gaseous SiMe2(NEtMe), name: (ethylmethylamido)dimethylsilicon by binary-encounter-Bethe (BEB) theory on Hartree-Fock orbitals with an ωB97M-V threshold (remark: not checked against measurements) -> peak total electron-impact ionization cross section 19.6 Å², electron energy at the peak of the ionization cross section 72 eV
SiH3(ads) on Si-terminated TiSi2(111), C54 phase by rev-vdW-DF2 -> net Bader charge on the adsorbate -0.10 e, work function change on adsorption (one adsorbate per 1.36 nm²) -0.15 eV, highest harmonic wavenumber of the adsorbate 2158 cm-1
one Ca atom on free-standing pristine monolayer 1T-SnS2, where it lands by r2SCAN+rVV10 (remark: this method missed its lab check) -> distance from the sheet's mid-plane 2.88 Å
otherwise Cl-covered Si(001)-2×1, reaction SbH3(g) → SbH2* + H* (dissociative adsorption) at the two atoms of one dimer (bare Si and bare Si), 2.36 nm² cell by transition-state theory on r2SCAN+rVV10 (remark: this method missed its lab check on barriers) -> log10 of the rate constant of crossing the barrier in s⁻¹ (from the adsorbed state, 400 °C) 9.9, log10 of the rate constant of crossing the barrier in s⁻¹ (from the adsorbed state, 600 °C) 10.6, log10 of the rate constant of crossing the barrier in s⁻¹ (from the adsorbed state, 800 °C) 11.0, log10 of the rate constant of crossing the barrier in s⁻¹ (from the adsorbed state, 1000 °C) 11.3
SiH3O⁻ formation via In atom loss upon electron attachment to gas-phase In(OSiH3) by CCSD(T)//ωB97X-D3(BJ) (remark: not checked against measurements) -> thermochemical threshold energy at 0 K 1.24 eV
CH2CHCCH* -> CH2CHCC* + H* on PtSi(011) with Si termination, in the b < a < c setting by RPBE//rev-vdW-DF2 (remark: not checked against measurements; the surface itself rearranges) -> reaction energy (each species adsorbed separately) 0.86 eV
fluorosilicate glass (SiOF) with 7% F (modelled as Si36F8O68), reaction Si-F + HBr → Si-Br + HF of one molecule with one Si-F bond, at one 1.57 Å bond picked as typical, with the attacked Si bonded to 1 F and 3 O, and the leaving F to 1 Si by PBE0-D3(BJ) on r2SCAN+rVV10 geometries (remark: the same calculation in r2SCAN+rVV10 missed its lab check on reaction energies; the glass is a bond-switching model) -> reaction energy (from the free gas and the empty glass, with the by-product removed to the gas, negative if favourable) 0.63 eV
Ga-substituted wurtzite Al0.67Sc0.33N (8.33% cation-site substitution), (0001) layer biaxially strained by -1%, one quasi-random Al28Sc16Ga4N48 structure, one polar domain by r2SCAN+rVV10 (remark: not checked against measurements) -> piezoelectric constant e33 2.09 C/m², piezoelectric constant e31 -0.75 C/m², piezoelectric constant e15 -0.32 C/m², piezoelectric constant e31,f of a clamped film -1.94 C/m²
dissociation of adsorbed Ru(C2H5)F4 into adsorbed Ru(C2H4)F4 and H on Ru(0001) by rev-vdW-DF2 -> C-H distance in the transition state (breaking bond) 1.60 Å, magnitude of the transition state's imaginary frequency (rigid slab) 918 cm-1, net Bader charge on the adsorbate in the transition state -1.41 e, zero-point correction to the forward barrier -0.16 eV
quartz (SiO2) (space group P3221), Ge–vacancy complex (Ge(Si)–Vac(O)), charge -1, spin 1/2, about C1 symmetry, nucleus: O with 1 Si at 1.58 Å and 1 Ge at 1.84 Å, 1.84 Å from the atom with the most spin by DD-PBE0 on HSE06 geometries (remark: a lower, rearranged state exists) -> isotropic ¹⁷O hyperfine coupling a -26.0 MHz, axial ¹⁷O hyperfine coupling b (A∥ = a + 2b) -3.95 MHz, quadrupole coupling eQVzz/h of ¹⁷O -5.56 MHz, net spin on the atom (in its Voronoi cell) 0.023 electrons
Si substituting for Co at the Σ5 (310)[001] symmetric tilt grain boundary in fluorite CoSi2, one antisite atom per 0.89 nm² by r2SCAN meta-GGA (remark: not checked against measurements; the host has moments that may be an artifact; the fracture surfaces are metastable) -> Rice-Wang change in the work of separation per antisite atom (negative if embrittling) (antisite atom left where the cleavage finds it) -0.62 eV, change in the work of separation per area (antisite atom left where the cleavage finds it) -0.11 J/m², free-surface segregation energy from a substitutional site in bulk CoSi2 (negative if bound) (antisite atom left where the cleavage finds it) -1.87 eV
bare Co(0001), ordered monolayer of the carboxylic acid C3H6O2 (R-COOH → RCOO* + ½ H2, R = ethyl), 3.81 molecules per nm², 1 per cell by r2SCAN+rVV10 on rev-vdW-DF2 geometries (remark: not checked against measurements) -> reaction energy per molecule (from the uncoated surface and the gas, negative if favourable) -1.19 eV, work function of the uncoated surface 5.12 eV
bare Ir(111), C atom (bonded to O and S, and to Ir of the surface) of intact adsorbed COS, coverage 0.98 per nm² by PBEsol ΔSCF on r2SCAN+rVV10 geometries (remark: not checked against measurements; at best metastable, as a reacted form is lower) -> core-level C 1s binding-energy shift (relative to C bonded to O and S in gaseous COS, after adding the adsorbate-free surface's work function) -3.16 eV
SrPtGe (space group P213), r²SCAN geometry by r2SCAN + spin-orbit coupling -> mean Fermi velocity 5.95 ×10⁵ m/s
solution-phase equilibrium [Mg(HO2)(H2O)5]⁺ ⇄ [Mg(HO2)(OH)(H2O)3] + H⁺ + H2O (solvent: water), ligand, in any protonation state: peroxide by ωB97M-V/C-PCM//B3LYP-D4 with no outer waters and a literature proton hydration energy (remark: the same calculation in ωB97M-V/SMD missed its lab check) -> pKa at 25 °C 13.2
O-deficient site (V_O) with added N close to the a-SiO2/a-InGaZnO4 interface, 6.4 Å into the a-InGaZnO4 from interface 1 by HSE06 hybrid DFT (remark: one site in one model; a nearby site is lower; a lower state of another sort isn't counted; a lower structure may be missing; not checked against measurements) -> binding energy (positive if bound) relative to a free N atom (charge +2 before and after) 3.20 eV, binding energy (positive if bound) relative to a free N atom (Fermi level at the CBM of amorphous InGaZnO4) 4.76 eV